First-principles data

crystal; space group; case; functional; remark; result
MoP; P-6m2; dissolved V, rich limits set by the pure elements or spontaneous vacancies, ignoring other compounds; PBEsol on r2SCAN geometries; not checked against measurements; "equilibrium activation energy of diffusion as an interstitial, from its most stable site (Mo-rich) 6.34 eV; equilibrium activation energy of diffusion as an interstitial, from its most stable site (P-rich) 7.87 eV"
IrO2; P42/mnm; dissolved Re, rich limits set by the pure elements or spontaneous vacancies, ignoring other compounds; RPBE on r2SCAN geometries; not checked against measurements; "equilibrium activation energy of diffusion as an interstitial, from its most stable site (Ir-rich) 6.68 eV; equilibrium activation energy of diffusion as an interstitial, from its most stable site (O-rich) 8.51 eV"